Computed values

[r²SCAN] Hf3CN2 (space group P-3m1): crystallographic density Dx = 13.37 g/cm^3, mean nearest-neighbor separation = 2.262 Å, cell length a = 3.232 Å, lattice constant c = 7.899 Å, average Hf-site bond length (6 nearest neighbors) = 2.284 Å
[r²SCAN] W2Re (space group Cmmm): crystallographic density Dx = 19.75 g/cm^3, mean nearest-neighbor separation = 2.716 Å, cell length a = 4.442 Å, cell parameter along the b axis = 13.34 Å, lattice constant c = 3.144 Å, average Re-site bond length (8 nearest neighbors) = 2.724 Å
[HSE06] Ag1 Mg1 Na1 S4 Sn1 (space group I-4, tetragonal): crystallographic density Dx = 3.325 g/cm^3, mean nearest-neighbor separation = 2.473 Å, cell length a = 5.989 Å, lattice constant c = 11.20 Å, average distance from Ag to its 4 nearest neighbors = 2.628 Å, average distance from Na to its 4 nearest neighbors = 2.696 Å
[r²SCAN] ordered In0.75Ga0.25P (space group Pmm2, orthorhombic): crystallographic density Dx = 4.598 g/cm^3, mean nearest-neighbor separation = 2.462 Å, cell length a = 4.089 Å, cell parameter along the b axis = 8.198 Å, lattice constant c = 5.796 Å, average P-site bond length (4 nearest neighbors) = 2.510 Å
[r²SCAN] Al1 Pd5 (space group P4/mmm, tetragonal): crystallographic density Dx = 10.57 g/cm^3, mean nearest-neighbor separation = 2.660 Å, cell length a = 2.827 Å, lattice constant c = 10.99 Å, average Pd-site bond length (12 nearest neighbors) = 2.774 Å
[GGA-PBEsol] K2 N9 Na1 (space group C2/m, monoclinic): crystallographic density Dx = 1.740 g/cm^3, mean nearest-neighbor separation = 1.564 Å, cell length a = 6.903 Å, cell parameter along the b axis = 12.00 Å, lattice constant c = 5.716 Å, β angle of the conventional unit cell = 113.7 degrees
[r²SCAN] ordered Ag2Te0.5Se0.5 (space group P21, monoclinic): crystallographic density Dx = 8.120 g/cm^3, mean nearest-neighbor separation = 2.711 Å, cell length a = 7.184 Å, cell parameter along the b axis = 4.542 Å, lattice constant c = 7.997 Å, β angle of the conventional unit cell = 90.51 degrees
[r²SCAN] LaScAs (space group P4/nmm): crystallographic density Dx = 5.741 g/cm^3, mean nearest-neighbor separation = 2.979 Å, cell length a = 4.263 Å, lattice constant c = 8.237 Å, average La-site bond length (4 nearest neighbors) = 3.171 Å
[r²SCAN] ordered Cd0.75Hg0.25S0.25Se0.25Te0.5 (space group Cm, monoclinic): crystallographic density Dx = 6.035 g/cm^3, mean nearest-neighbor separation = 2.653 Å, cell length a = 8.909 Å, cell parameter along the b axis = 8.920 Å, lattice constant c = 6.261 Å, β angle of the conventional unit cell = 90.27 degrees
[r2SCAN+D3(BJ)] Br2 Cl4 Ti1 Y1 (space group P1, triclinic): crystallographic density Dx = 3.181 g/cm^3, mean nearest-neighbor separation = 2.494 Å, cell length a = 6.453 Å, cell parameter along the b axis = 6.522 Å, lattice constant c = 6.567 Å, average distance from Y to its 6 nearest neighbors = 2.686 Å
[r²SCAN] Ga4NP2As (space group Amm2): crystallographic density Dx = 4.835 g/cm^3, mean nearest-neighbor separation = 2.177 Å, cell length a = 3.729 Å, cell parameter along the b axis = 7.500 Å, lattice constant c = 10.55 Å, mean first-shell distance at the Ga site = 2.250 Å
[GGA-PBEsol] Cl1 I5 Sn1 Zr1 (space group P1, triclinic): crystallographic density Dx = 4.873 g/cm^3, mean nearest-neighbor separation = 2.754 Å, cell length a = 7.215 Å, cell parameter along the b axis = 7.271 Å, lattice constant c = 7.738 Å, ⟨dNN⟩ for Cl = 2.375 Å
[r²SCAN] HfZr4 (space group I4/m): crystallographic density Dx = 7.792 g/cm^3, mean nearest-neighbor separation = 3.180 Å, cell length a = 7.155 Å, lattice constant c = 4.524 Å, average Hf-site bond length (12 nearest neighbors) = 3.193 Å
[r²SCAN] indium orthoarsenate (space group Cmcm, orthorhombic): crystallographic density Dx = 5.335 g/cm^3, mean nearest-neighbor separation = 1.761 Å, cell length a = 5.603 Å, cell parameter along the b axis = 8.198 Å, lattice constant c = 6.877 Å, average As-site bond length (4 nearest neighbors) = 1.700 Å
[r²SCAN] S2 Se1 Sn7 Te4 (space group R3m, rhombohedral): crystallographic density Dx = 5.918 g/cm^3, mean nearest-neighbor separation = 2.956 Å, cell length a = 4.346 Å, lattice constant c = 76.39 Å, mean first-shell distance at the Sn site = 3.103 Å
[r²SCAN] HfGeAs (space group P4/nmm): crystallographic density Dx = 9.775 g/cm^3, mean nearest-neighbor separation = 2.694 Å, cell length a = 3.658 Å, lattice constant c = 8.278 Å, average Hf-site bond length (9 nearest neighbors) = 2.825 Å
[HSE06] Ge1 Li2 Pb1 S2 Se1 Te1 (space group Cm, monoclinic): crystallographic density Dx = 4.939 g/cm^3, mean nearest-neighbor separation = 2.449 Å, cell length a = 8.225 Å, cell parameter along the b axis = 9.318 Å, lattice constant c = 6.338 Å, β angle of the conventional unit cell = 128.6 degrees
[r²SCAN] Al6 As1 P5 (space group Pmm2, orthorhombic): crystallographic density Dx = 2.591 g/cm^3, mean nearest-neighbor separation = 2.378 Å, cell length a = 3.897 Å, cell parameter along the b axis = 11.70 Å, lattice constant c = 5.507 Å, average Al-site bond length (4 nearest neighbors) = 2.387 Å
[r²SCAN] Sr2YAgF8 (space group I4/mmm): crystallographic density Dx = 4.769 g/cm^3, mean nearest-neighbor separation = 2.351 Å, cell length a = 5.729 Å, lattice constant c = 11.12 Å, average Y-site bond length (8 nearest neighbors) = 2.297 Å
[GGA-PBEsol] Al2 Ba1 Ni1 Zn1 (space group I4mm, tetragonal): crystallographic density Dx = 5.179 g/cm^3, mean nearest-neighbor separation = 2.653 Å, cell length a = 4.225 Å, lattice constant c = 11.33 Å, average Ba-site bond length (16 nearest neighbors) = 3.413 Å
[r²SCAN] C1 Ge5 (space group P3m1, trigonal): crystallographic density Dx = 5.401 g/cm^3, mean nearest-neighbor separation = 2.227 Å, cell length a = 3.780 Å, lattice constant c = 9.320 Å, average C-site bond length (4 nearest neighbors) = 2.191 Å
[r²SCAN] Mo1 Nb1 Ru1 Ti1 (space group F-43m, cubic): crystallographic density Dx = 9.007 g/cm^3, mean nearest-neighbor separation = 2.725 Å, cell length a = 6.292 Å, average Ru-site bond length (8 nearest neighbors) = 2.725 Å
[r²SCAN] V4AlMo3 (space group Fmmm): crystallographic density Dx = 7.516 g/cm^3, mean nearest-neighbor separation = 2.632 Å, cell length a = 6.133 Å, cell parameter along the b axis = 8.557 Å, lattice constant c = 8.733 Å, average Al-site bond length (8 nearest neighbors) = 2.650 Å
[r²SCAN] TaTiCN (space group Pmn21): crystallographic density Dx = 10.20 g/cm^3, mean nearest-neighbor separation = 2.148 Å, cell length a = 3.017 Å, cell parameter along the b axis = 5.256 Å, lattice constant c = 5.231 Å, average Ti-site bond length (6 nearest neighbors) = 2.171 Å
[GGA-PBEsol] Al1 In1 O3 (space group P63/mmc, hexagonal): crystallographic density Dx = 5.767 g/cm^3, mean nearest-neighbor separation = 1.940 Å, cell length a = 3.256 Å, lattice constant c = 11.91 Å, average Al-site bond length (5 nearest neighbors) = 1.881 Å
[r²SCAN] Ge4 Si2 W3 (space group C2, monoclinic): crystallographic density Dx = 11.45 g/cm^3, mean nearest-neighbor separation = 2.607 Å, cell length a = 4.732 Å, cell parameter along the b axis = 8.187 Å, lattice constant c = 6.726 Å, β angle of the conventional unit cell = 90.27 degrees
[r²SCAN] As1 Ga3 P2 (space group I-4m2, tetragonal): crystallographic density Dx = 4.554 g/cm^3, mean nearest-neighbor separation = 2.381 Å, cell length a = 3.905 Å, lattice constant c = 16.55 Å, average Ga-site bond length (4 nearest neighbors) = 2.391 Å
[rVV10] ordered PtBr2.5Cl0.5I (space group Cm, monoclinic): crystallographic density Dx = 6.356 g/cm^3, mean nearest-neighbor separation = 2.563 Å, cell length a = 11.31 Å, cell parameter along the b axis = 7.806 Å, lattice constant c = 8.462 Å, β angle of the conventional unit cell = 131.0 degrees
[r²SCAN] ordered K2.5Rb0.5Au2Br0.5Cl0.5 (space group Imm2, orthorhombic): crystallographic density Dx = 5.340 g/cm^3, mean nearest-neighbor separation = 3.371 Å, cell length a = 5.547 Å, cell parameter along the b axis = 5.568 Å, lattice constant c = 23.84 Å, average distance from Rb to its 8 nearest neighbors = 3.459 Å
[r²SCAN] BaCa3H4N4 (space group I4mm): crystallographic density Dx = 3.324 g/cm^3, mean nearest-neighbor separation = 1.456 Å, cell length a = 5.175 Å, lattice constant c = 11.85 Å, average distance from Ba to its 10 nearest neighbors = 2.654 Å, average distance from Ca to its 10 nearest neighbors = 2.591 Å
[r²SCAN] C1 K4 N4 Si1 (space group C2/m, monoclinic): crystallographic density Dx = 2.097 g/cm^3, mean nearest-neighbor separation = 1.953 Å, cell length a = 12.12 Å, cell parameter along the b axis = 5.774 Å, lattice constant c = 5.752 Å, β angle of the conventional unit cell = 96.53 degrees
[GGA-PBEsol] BiInF6 (space group R-3): crystallographic density Dx = 4.929 g/cm^3, mean nearest-neighbor separation = 2.105 Å